Calculated properties

With scalar-relativistic LDA, we obtain for the Na–Hf pair (neutral atoms, isolated) (lowest electronic state found, head-on collision, vs. center-of-mass energy) (remark: not checked against measurements; lacks spin-orbit coupling, which matters here) a distance of closest approach at 1 eV of 2.155 Å, a distance of closest approach at 3 eV of 1.875 Å, a distance of closest approach at 10 eV of 1.547 Å, a distance of closest approach at 30 eV of 1.270 Å and a distance of closest approach at 100 eV of 0.972 Å.

Calculations on an isolated pair of neutral H and Rh atoms (lowest electronic state found, head-on collision, by centre-of-mass energy) with scalar-relativistic ωB97M-V (remark: not checked against measurements) yield a distance of closest approach at 1 eV of 1.074 Å, a distance of closest approach at 3 eV of 1.009 Å, a distance of closest approach at 10 eV of 0.873 Å, a distance of closest approach at 30 eV of 0.704 Å, a distance of closest approach at 100 eV of 0.509 Å and a distance of closest approach at 300 eV of 0.3433 Å.

Calculations on the Te–La pair (neutral atoms, isolated) (lowest electronic state found, head-on collision, vs. center-of-mass energy) with scalar-relativistic LDA (remark: not checked against measurements) yield a distance of closest approach at 1 eV of 2.062 Å, a distance of closest approach at 3 eV of 2.003 Å, a distance of closest approach at 10 eV of 1.859 Å, a distance of closest approach at 30 eV of 1.630 Å, a distance of closest approach at 100 eV of 1.310 Å and a distance of closest approach at 300 eV of 1.017 Å.

Calculations on the C–F pair (neutral atoms, isolated) (lowest electronic state found, head-on collision, vs. center-of-mass energy) with scalar-relativistic ωB97M-V (remark: not checked against measurements) yield a distance of closest approach at 1 eV of 0.929 Å, a distance of closest approach at 3 eV of 0.899 Å, a distance of closest approach at 10 eV of 0.826 Å, a distance of closest approach at 30 eV of 0.715 Å, a distance of closest approach at 100 eV of 0.557 Å and a distance of closest approach at 300 eV of 0.4008 Å.

With scalar-relativistic ωB97M-V, we obtain for the Se–Rh pair (neutral atoms, isolated) (lowest electronic state found, head-on collision, vs. center-of-mass energy) (remark: not checked against measurements) a distance of closest approach at 1 eV of 1.741 Å, a distance of closest approach at 3 eV of 1.677 Å, a distance of closest approach at 10 eV of 1.538 Å, a distance of closest approach at 30 eV of 1.350 Å, a distance of closest approach at 100 eV of 1.111 Å and a distance of closest approach at 300 eV of 0.883 Å.

With scalar-relativistic PBE0, we obtain for the Cl–Ru pair (neutral atoms, isolated) (lowest electronic state found, head-on collision, vs. center-of-mass energy) (remark: not checked against measurements) a distance of closest approach at 1000 eV of 0.553 Å and a distance of closest approach at 3000 eV of 0.3789 Å.

With scalar-relativistic r2SCAN, we obtain for the P–Lu pair (neutral atoms, isolated) (lowest electronic state found, head-on collision, vs. center-of-mass energy) (remark: not checked against measurements) a distance of closest approach at 1000 eV of 0.565 Å and a distance of closest approach at 3000 eV of 0.3965 Å.

With scalar-relativistic r2SCAN, we obtain for the As–Pt pair (neutral atoms, isolated) (lowest electronic state found, head-on collision, vs. center-of-mass energy) (remark: not checked against measurements) a distance of closest approach at 300 eV of 0.918 Å, a distance of closest approach at 1000 eV of 0.680 Å and a distance of closest approach at 3000 eV of 0.503 Å.

Calculations on the Sr–Lu pair (neutral atoms, isolated) (lowest electronic state found, head-on collision, vs. center-of-mass energy) with scalar-relativistic MP2 (remark: not checked against measurements; less sure, as one determinant describes the pair poorly) yield a distance of closest approach at 1 eV of 2.793 Å, a distance of closest approach at 3 eV of 2.293 Å and a distance of closest approach at 3000 eV of 0.508 Å.

Calculations on an isolated pair of neutral Na and Pd atoms (lowest electronic state found, head-on collision, by centre-of-mass energy) with scalar-relativistic LDA (remark: not checked against measurements) yield a distance of closest approach at 1000 eV of 0.4971 Å and a distance of closest approach at 3000 eV of 0.3288 Å.

Calculations on the Cl–Ar pair (neutral atoms, isolated) (lowest electronic state found, head-on collision, vs. center-of-mass energy) with scalar-relativistic MP2 (remark: not checked against measurements; less sure, as one determinant describes the pair poorly) yield a distance of closest approach at 3000 eV of 0.2865 Å.

With scalar-relativistic PBE0, we obtain for the Li–Cs pair (neutral atoms, isolated) (lowest electronic state found, head-on collision, vs. center-of-mass energy) (remark: not checked against measurements) a distance of closest approach at 1000 eV of 0.3445 Å and a distance of closest approach at 3000 eV of 0.2094 Å.